Calculated properties

Calculations on cubic HfFeRhAl (F-43m) with r²SCAN-L yield an enthalpy of formation of -0.71 eV per atom.
With r2SCAN, we obtain for tetragonal YSc2InC (P4/mmm) an enthalpy of formation of -0.79 eV per atom.
Calculations on rhombohedral SbAlO3 (R3m) with HSE06 yield an enthalpy of formation of -2.13 eV per atom.
With rev-vdW-DF2, we obtain for monoclinic C8H4Br2O2 (C2/c) (remark: doubtful: it includes the strain energy of another functional's geometry) an enthalpy of formation of -0.11 eV per atom.
With HSE06, we obtain for trigonal NbHfSTe3 (P3m1) (remark: doubtful: it includes the strain energy of another functional's geometry) an enthalpy of formation of -0.81 eV per atom.
With r²SCAN+D3(BJ), we obtain for orthorhombic InTe2 (Cmcm) (remark: doubtful: it relaxed to a cell whose proportions differ from the given one's by over 8%) an enthalpy of formation of -0.29 eV per atom.
With SevenNet-0 (machine-learned potential), we obtain for rhombohedral VNi (R-3m) an enthalpy of formation of -0.08 eV per atom.
With MACE-MPA-0 (machine-learned potential), we obtain for trigonal Ca2PdAu3In2 (P3m1) an enthalpy of formation of -0.64 eV per atom.
Calculations on orthorhombic Au2SiSe3 (Cmc2_1) with LDA (remark: doubtful: it relaxed to a cell whose proportions differ from the given one's by over 8%) yield an enthalpy of formation of -0.10 eV per atom.
With PET-OMat-S (machine-learned potential), we obtain for cubic HfFe2Al (Pm-3m) an enthalpy of formation of -0.31 eV per atom.
With r2SCAN, we obtain for monoclinic Ni5CoCu4Bi2 (Cm) (remark: doubtful: it relaxed to a cell whose proportions differ from the given one's by over 8%) an enthalpy of formation of 0.20 eV per atom.
Calculations on orthorhombic SnW3Se8 (Imm2) with r²SCAN+D3(BJ) yield an enthalpy of formation of -0.35 eV per atom.
With r2SCAN, we obtain for Sc4PtAg3 (P4/mmm) an enthalpy of formation of -0.56 eV per atom.
With r2SCAN, we obtain for rhombohedral In2Al5As4Sb3 (R3m) an enthalpy of formation of -0.38 eV per atom.
With BEEF-vdW, we obtain for RbBaCl3 (P4/mbm) (remark: doubtful: it includes the strain energy of another functional's geometry) an enthalpy of formation of -2.46 eV per atom.
With rev-vdW-DF2, we obtain for orthorhombic HI (Pnma) an enthalpy of formation of -0.17 eV per atom.
With PBEsol, we obtain for CuCNS (P63mc) an enthalpy of formation of 0.14 eV per atom.
Calculations on orthorhombic TiBi2Sb (Cmc2_1) with SCAN (remark: doubtful: it includes the strain energy of another functional's geometry) yield an enthalpy of formation of -0.10 eV per atom.
Calculations on W2Ru7Pt (P3m1) with PBEsol yield an enthalpy of formation of 0.02 eV per atom.
Calculations on orthorhombic Al2B2N3As (Imm2) with RPA@r²SCAN yield an enthalpy of formation of -0.46 eV per atom.
Calculations on tetragonal NiPtCu6 (P4/mmm) with PBEsol yield an enthalpy of formation of -0.05 eV per atom.
Calculations on orthorhombic Cu2BiSbS2H4 (Amm2) with PBEsol yield an enthalpy of formation of 0.24 eV per atom.
With PET-OMAD-S (machine-learned potential), we obtain for tetragonal YTiMoIr2 (I-4m2) an enthalpy of formation of -0.52 eV per atom.
Calculations on rhombohedral Cu2RhBr6 (R-3) with rVV10 yield an enthalpy of formation of -0.61 eV per atom.
Calculations on tetragonal Y3PdCd2 (P4/mmm) with r2SCAN yield an enthalpy of formation of -0.58 eV per atom.
Calculations on Mn2CuGa (P4/mmm) with PET-OMat-S (machine-learned potential) yield an enthalpy of formation of -0.04 eV per atom.
Calculations on monoclinic FeCoPd4Pt10 (C2/m) with PBEsol yield an enthalpy of formation of 0.00 eV per atom.
With HSE06, we obtain for trigonal Sr6IrO (P-31m) an enthalpy of formation of -0.62 eV per atom.
Calculations on monoclinic Cr3SnO8 (P2) with r2SCAN yield an enthalpy of formation of -2.00 eV per atom.
Calculations on Mn4RhPt (F-43m) with r2SCAN (remark: not the ground state) yield an enthalpy of formation of 0.17 eV per atom.
Calculations on tetragonal MgScSn6 (P4/mmm) with LAK (remark: doubtful: it includes the strain energy of another functional's geometry) yield an enthalpy of formation of 0.13 eV per atom.
With vdW-DF-cx, we obtain for C26H12Se8 (P-1) (remark: doubtful: it includes the strain energy of another functional's geometry) an enthalpy of formation of 0.27 eV per atom.